When a nearest-neighbor P_Si–V_N pair in beta-Si3N4 (3-fold Si-coordinated N site, mean distance 1.74 Å, total magnetic moment 1 μB for q = +1 and 0 μB for q = 0) is calculated with DD-r2SCAN + one-dimensional multiphonon theory with HSE06 coupling (remark: one charge is never the lowest (negative U); such values missed their lab check badly, and real capture can be far faster), the direct multiphonon capture cross-section at 300 K (hole capture at charge 0) is 5.6e-18 cm².